- SnMg4Sr4Ge3 [No. 6]: HSE06 hybrid DFT (remark: doubtful: it includes the strain energy of another functional's geometry) E_f -0.59 eV/atom
- Ba3Ge4 [No. 71], at p = 3 GPa: DFT (PBEsol) average DOS within approximately ±0.2 eV of the Fermi level 0.530 states/eV per atom
- FeNi3 [No. 59], under biaxial strain of -1% in the (001) plane: EAM (force field) energy relative to the unstrained structure 1.689 meV atom⁻¹, mean biaxial stress (tension positive) -2.463 GPa
- Al2Ga5As4Sb3 [No. 160]: DFT (PBEsol) volume per atom 25.3 Å³/atom